Simulation summary

Formula; Symmetry; Functional; Result
monoclinic Ba₂Ti₃Nb₄O₁₈; P2₁/c; DFT (r2SCAN); "electron effective mass at 14° from the normal to the bc plane 1.1 m_0; m_e*[010] 2.0 m_0; electron effective mass in a direction tilted 14 degrees from the c axis 2.3 m_0"
rhombohedral C₃H₁₈N₃Na₃O₉S₃; R3̄; r2SCAN+rVV10; "m_e* (∥ ab) 16 m_0; effective electron mass in the c direction 45 m_0"
InF2; C2/c; DFT (r2SCAN); "electron effective mass at 4° from the normal to the bc plane 0.44 m_0; electron effective mass in a direction tilted 4 degrees from the c axis 0.59 m_0; m_e*[010] 0.62 m_0"
trigonal KPbYCl₆; P3̄1c; r2SCAN+rVV10; "m_e* (∥ ab) 2.8 m_0; effective electron mass in the c direction 3.5 m_0"
trigonal Ag₂Sc₂TiS₆; P3̄1m; DFT (r2SCAN); "m_e* (∥ ab) 0.69 m_0; effective electron mass in the c direction 1.1 m_0"
hexagonal Na₂Se₂; P6₃/mmc; r2SCAN+rVV10; "m_e* (∥ ab) 0.43 m_0; effective electron mass in the c direction 0.29 m_0"
triclinic Tl₃GeTe₃; P1̄; r2SCAN+rVV10; "m_e* (22° from [111̄]) 0.24 m_0; electron effective mass in a direction tilted 17 degrees from the c axis 0.54 m_0; m_e* (12° from [11̄0]) 0.81 m_0"
Rb3Hg2MnCl9; P-3m1; r2SCAN+U+rVV10; "m_e* (∥ ab) 0.23 m_0; effective electron mass in the c direction 0.28 m_0"
CuIrS2; P21/m; DFT (r2SCAN); "electron effective mass at 7° from the normal to the bc plane 0.47 m_0; electron effective mass perpendicular to that direction 0.38 m_0"
hexagonal Gd₃WO₆(BO₃); P6₃; DFT (r2SCAN); "m_e* (∥ ab) 4.4 m_0; effective electron mass in the c direction 1.9 m_0"
tetragonal Tl₂Ac₂Ti₃O₁₀; I4/mmm; r2SCAN+rVV10; m_e* (∥ ab) 0.46 m_0
monoclinic Cm₄VO₄Se₄; C2/m; DFT (r2SCAN); "m_e*[010] 9.1 m_0; effective electron mass in the c direction 13 m_0"